Calculated properties

According to r2SCAN+rVV10//rev-vdW-DF2, the elementary step CH3NH2* → CH3NH* + H* at the Al/Rh-terminated (110) surface of RhAl (remark: not checked against measurements) has a ΔEr (each adsorbed species calculated separately) of -0.17 eV.

According to optB88-vdW//r2SCAN+rVV10, the reaction C4H9S* → C4H8 + SH* at a full inhibitor layer of butanethiol (bound by BuSH → C4H9S* + ½ H2; 5.9 per nm²) on clean molybdenum (110) surface (1.54 nm² cell) (remark: r2SCAN+rVV10 missed its lab check on layers' densities and losses) has an energy change of reaction, with the products still adsorbed of 1.06 eV, a ΔE_rxn (separated products) of 1.62 eV and a gaseous product desorption energy of 0.56 eV.

According to optB88-vdW//rev-vdW-DF2, the reaction SiH2F2* → SiHF2* + H* on Ru/Si-terminated CsCl-type RuSi(110) (remark: not checked against measurements) has a ΔEr (each adsorbed species calculated separately) of 0.01 eV.

At the optB88-vdW//rev-vdW-DF2 level, the dissociation of adsorbed CH2CH into adsorbed CH2 and CH on the Si-terminated CoSi2(111) surface (remark: not checked against measurements) shows a ΔEr (each adsorbed species calculated separately) of 0.96 eV.